Computed values

Q: What does r2SCAN+rVV10 give for tetragonal Rb2TeO2F4 [I4/mmm, No. 139]?
A: The formation energy is -2.28 eV/atom.

Q: What does r2SCAN+U give for tetragonal Al2VO4 [P4_122, No. 91]?
A: The formation energy is -3.03 eV/atom.

Task: estimate the HSE06 result for Ca3Mn2Si3O12 [C2/c].
Answer: formation energy -2.81 eV/atom

Q: What does r2SCAN give for tetragonal KSc5Ir4Au2 [P4/mmm, No. 123]?
A: The formation energy is -0.93 eV/atom.

Q: What does r2SCAN give for Hf3Zr3Os4Hg3 [I4mm]?
A: The formation energy is -0.49 eV/atom.

Q: What does r2SCAN give for monoclinic LiGeTaO5 [P2_1/c, No. 14]?
A: The formation energy is -2.52 eV/atom.

Task: estimate the HSE06 result for Li3PS4 [Pmn21].
Answer: formation energy -1.04 eV/atom

Task: estimate the r2SCAN+rVV10 result for orthorhombic CsYZnTe3 [Cmcm, No. 63].
Answer: formation energy -1.31 eV/atom

Task: estimate the r2SCAN result for Ta4PtZn2 [Immm].
Answer: formation energy -0.15 eV/atom

Task: estimate the r2SCAN+rVV10 result for tetragonal KNaMgSnSe4 [P422, No. 89].
Answer: formation energy -1.10 eV/atom

Task: estimate the r2SCAN result for tetragonal Pd2ZnAl [I4/mmm, No. 139].
Answer: formation energy -0.74 eV/atom

Q: What does HSE06 give for MgZn2As2 [P-3m1]?
A: The formation energy is -0.43 eV/atom.

Q: What does r2SCAN give for monoclinic BaSnO2 [P2_1/c, No. 14]?
A: The formation energy is -2.20 eV/atom.

Q: What does HSE06 give for rhombohedral Ca8Ga12O25(O2) [R3m, No. 160]?
A: The formation energy is -2.31 eV/atom.

Task: estimate the r2SCAN+rVV10 result for hexagonal TaSi2N4 [P-6m2, No. 187].
Answer: formation energy -1.24 eV/atom

Q: What does r2SCAN give for tetragonal Zn2CrO4 [P4_122, No. 91]?
A: The formation energy is -1.83 eV/atom.

Task: estimate the r2SCAN result for TiNi5Pb2 [I4/mmm].
Answer: formation energy -0.13 eV/atom

Q: What does r2SCAN give for MnFe4As4 [I4/m]?
A: The formation energy is -0.12 eV/atom.

Q: What does r2SCAN give for monoclinic GeSiB5 [Cm, No. 8]?
A: The formation energy is 0.00 eV/atom.

Task: estimate the r2SCAN result for rhombohedral NaSbO3 [R-3c, No. 167].
Answer: formation energy -1.73 eV/atom

Task: estimate the HSE06+D3 result for BeGaPSe [R3m].
Answer: formation energy -0.66 eV/atom

Q: What does r2SCAN give for hexagonal BaNi5Ga3 [P6_3/mmc, No. 194]?
A: The formation energy is -0.31 eV/atom.

Task: estimate the r2SCAN+rVV10 result for LiInAlSbN4 [Pc].
Answer: formation energy -0.51 eV/atom

Q: What does r2SCAN give for monoclinic Zr2TaN4 [C2/m, No. 12]?
A: The formation energy is -1.64 eV/atom.

Q: What does r2SCAN give for trigonal Ca2Mg12Mn4Rh9Pd8 [P-3m1, No. 164]?
A: The formation energy is -0.57 eV/atom.

Task: estimate the r2SCAN result for rhombohedral LiCa2Ni2 [R-3m, No. 166].
Answer: formation energy -0.05 eV/atom

Q: What does r2SCAN+rVV10 give for monoclinic ordered In0.5Al0.5Se [C2/c, No. 15]?
A: The formation energy is -0.76 eV/atom.

Q: What does vdW-DF3-opt2 give for orthorhombic SnTe [Pnma, No. 62]?
A: The formation energy is -0.27 eV/atom.
In the lab, SnTe (Fm-3m) shows a formation enthalpy of -14.5 kcal/mol (298 K).

Q: What does r2SCAN+rVV10 give for trigonal Cd6Te5S [P31m, No. 157]?
A: The formation energy is -0.55 eV/atom.

Task: estimate the r2SCAN+U result for scheelite-type SrMoO4 [I41/a].
Answer: formation energy -2.68 eV/atom
When it is measured, the formation enthalpy is -1561.1 kJ/mol (298 K).

Task: estimate the r2SCAN result for trigonal Ba2Zn7(AsO4)6 [P-3, No. 147].
Answer: formation energy -1.70 eV/atom

Q: What does r2SCAN give for trigonal Ti2Cu12O [P-3, No. 147]?
A: The formation energy is -0.34 eV/atom.